Crystal  Symmetry  System  Method  Remark  Result
Ta₂VW₃  P4/mmm, tetragonal  neutral W-site vacancy (14-fold site), 24 atoms per supercell  HSE06  -  density of states within about 0.4 eV of the Fermi level 0.733 states/eV per atom
C₅Ta₄Ti  R-3m, rhombohedral  P-on-C substitution (site 2 of 3), substituted fraction x = 1/20  MVS  -  density of states within about 0.4 eV of the Fermi level 0.278 states/eV per atom
CoNi₃Pt₃  Imm2, orthorhombic  (010) facet, 5.4 Å thick film  r2SCAN  -  computed band gap 0.0 eV
In₂P₂Ra  P6₃/mmc, hexagonal  neutral In self-interstitial, 30 atoms per supercell  r2SCAN  -  largest shift of a host atom 0.200 Å
MgCd5S4Te2  Cm  -  HSE06  -  computed widest gap near the Fermi level 1.724 eV; computed gap between filled and empty levels 1.724 eV
IrRuSi₂Sr  I-4m2, tetragonal  (100) facet, 10.4 Å thick film  r2SCAN  -  density of states within about 0.2 eV of the Fermi level 0.494 states/eV per atom
Y8Ge5S  I-4  neutral Ge vacancy (site 1 of 2), 28-atom cell, from the pure elements  SevenNet-l3i5 (machine-learned potential)  -  formation energy 2.4 eV
BiGeSc₄Te₂  P2/m, monoclinic  -  LDA  doubtful: it includes the strain energy of another functional's geometry  formation energy -1.0 eV/atom
Ta2W3Si10  C2/m  -  PET-OMat-S (machine-learned potential)  -  shear modulus (Hill average) 148.6 GPa; Young's modulus (Hill average) 357.2 GPa; Poisson's ratio (Hill average) 0.202; longitudinal speed of sound in a polycrystal 6.512 km/s; transverse speed of sound in a polycrystal 3.980 km/s; elastic Debye temperature 541.7 K
Sc4AsTe4  I4/m  -  PBEsol  -  computed band gap 0.0 eV
Au₂PdSn₄  C2/m, monoclinic  (110) facet, 7.8 Å thick film  PBEsol  -  work function 4.3 eV
AlGa₂Pd₄Sc  R-3m, rhombohedral  -  PET-OMat-S (machine-learned potential)  -  shear modulus (Hill average) 35.11 GPa; Young's modulus (Hill average) 96.54 GPa; elastic constant C11 197.5 GPa; elastic constant C12 109.8 GPa; elastic constant C13 93.26 GPa; elastic constant C33 175.4 GPa